Simulation summary

Crystal, Case, Functional, Remark, Result
vacuum-separated HfO2 (111) slab containing 5 cation layers and constructed from the monoclinic structure (space group P21/c), "2 × (O → NH) per face per cell, cell area 49 Å²", r²SCAN+rVV10, not checked against measurements, "cation sublattice layer spacing L1–L2 (L1 at the surface, both faces averaged) 2.767 Å; cation sublattice layer spacing L2–L3 (L1 at the surface, both faces averaged) 2.813 Å"
free-standing (111) slab of nonpolar orthorhombic (Pbcn) ZrO2 with 5 cation layers, "Miller indices refer to a 5.0 × 5.6 × 5.2 Å cell, 2 O per 48 Å² cell on each surface replaced by 2 F each", r²SCAN+rVV10, not checked against measurements; the Pbcn crystal isn't quite a minimum, "cation sublattice layer spacing L1–L2 (L1 at the surface, both faces averaged) 3.071 Å; cation sublattice layer spacing L2–L3 (L1 at the surface, both faces averaged) 3.058 Å"
a free-standing (111) film of 3 cation layers cut from monoclinic (P21/c) Hf0.5Zr0.5O2, "Hf and Zr in alternate planes, in-plane lattice relaxed, with areas as cut, bare", r²SCAN+rVV10, not checked against measurements, "cation sublattice layer spacing L1–L2 (L1 at the surface, both faces averaged) 2.870 Å"